Simulation summary

cubic InAs (F-43m), 1/2[110](001) slip, d = 1.53 Å between the atomic planes on either side of the cut by r2SCAN meta-GGA -> modulus of the Burgers vector for this slip 4.320 Å